CoCu₅Al (I4mm, No. 107) was studied in PBEsol+DMFT, where its largest local d moment surviving at long times in the paramagnet equals 1.217 μB, its highest instantaneous on-site magnetic moment of the d electrons equals 1.691 μB and its ratio of the quasiparticle effective mass to the band mass equals 3.432.
Within PBEsol+DMFT, Cu₆ZnO₈ (Fm3̄m, No. 225) (uniaxial strain ∥ [111]: -1.5%) is found to have a largest local d moment surviving at long times in the paramagnet of 0.386 μB, a highest instantaneous on-site magnetic moment of the d electrons of 0.883 μB and a ratio of the quasiparticle effective mass to the band mass of 2.860.
AuRhGeS₄ (Imma, No. 74) was studied in PBEsol+DMFT, where its largest local d moment surviving at long times in the paramagnet equals 0.044 μB and its highest instantaneous on-site magnetic moment of the d electrons equals 1.192 μB.
Within PBEsol+DMFT, Fe₂TlO₃ (Cmcm, No. 63) is found to have a largest local d moment surviving at long times in the paramagnet of 3.276 μB and a highest instantaneous on-site magnetic moment of the d electrons of 3.415 μB.
Fe₄CoNi₂ (Fmm2, No. 42) (+1% isotropic strain within the (001) plane) was studied in PBEsol+DMFT, where its largest local d moment surviving at long times in the paramagnet equals 2.143 μB and its highest instantaneous on-site magnetic moment of the d electrons equals 2.526 μB.
MnNi₃S₄ (P4̄3m, No. 215) (cell parameters taken from ZnNi₃S₄) was studied in PBEsol+DMFT, where its largest local d moment surviving at long times in the paramagnet equals 0.095 μB, its highest instantaneous on-site magnetic moment of the d electrons equals 1.971 μB and its ratio of the quasiparticle effective mass to the band mass equals 1.315.
Within PBEsol+DMFT, dicobalt germanide (Pnma, No. 62) is found to have a largest local d moment surviving at long times in the paramagnet of 0.342 μB, a highest instantaneous on-site magnetic moment of the d electrons of 1.436 μB and a ratio of the quasiparticle effective mass to the band mass of 1.650.
Ba₂IrNiZn₆ (R3̄m, No. 166) was studied in PBEsol+DMFT, where its largest local d moment surviving at long times in the paramagnet equals 0.032 μB, its highest instantaneous on-site magnetic moment of the d electrons equals 0.863 μB and its ratio of the quasiparticle effective mass to the band mass equals 1.024.
Nb₂SiC (P6₃/mmc, No. 194) (-1% isotropic strain within the (0001) plane) was studied in PBEsol+DMFT, where its largest local d moment surviving at long times in the paramagnet equals 0.038 μB, its highest instantaneous on-site magnetic moment of the d electrons equals 1.687 μB and its ratio of the quasiparticle effective mass to the band mass equals 1.056.
Within PBEsol+DMFT, Ti₅ZnSn₂ (I4/mmm, No. 139) is found to have a largest local d moment surviving at long times in the paramagnet of 0.261 μB, a highest instantaneous on-site magnetic moment of the d electrons of 1.708 μB and a ratio of the quasiparticle effective mass to the band mass of 1.257.
Within PBEsol+DMFT, NbPd (P4/nmm, No. 129) is found to have a largest local d moment surviving at long times in the paramagnet of 0.156 μB, a highest instantaneous on-site magnetic moment of the d electrons of 1.760 μB and a ratio of the quasiparticle effective mass to the band mass of 1.134.
Cu4MnSi2S7 (C2) was studied in PBEsol+DMFT, where its largest local d moment surviving at long times in the paramagnet equals 4.778 μB and its highest instantaneous on-site magnetic moment of the d electrons equals 4.802 μB.
Mn2Rh3Ge (P63/mmc) was studied in PBEsol+DMFT (remark: not the ground state), where its largest local d moment surviving at long times in the paramagnet equals 4.046 μB and its highest instantaneous on-site magnetic moment of the d electrons equals 4.133 μB.
Within PBEsol+DMFT, Fe₄IrAl₅ (P4/mmm, No. 123) (-1.6% isotropic strain within the (001) plane) is found to have a largest local d moment surviving at long times in the paramagnet of 0.566 μB, a highest instantaneous on-site magnetic moment of the d electrons of 1.710 μB and a ratio of the quasiparticle effective mass to the band mass of 1.633.
CrCdO₂ (R3̄m, No. 166) was studied in PBEsol+DMFT, where its largest local d moment surviving at long times in the paramagnet equals 2.874 μB and its highest instantaneous on-site magnetic moment of the d electrons equals 3.042 μB.
Ba₄Co₂AuZn (P6̄m2, No. 187) (cell parameters taken from Ba₄Rh₂AuZn) was studied in PBEsol+DMFT, where its largest local d moment surviving at long times in the paramagnet equals 1.214 μB, its highest instantaneous on-site magnetic moment of the d electrons equals 1.637 μB and its ratio of the quasiparticle effective mass to the band mass equals 2.027.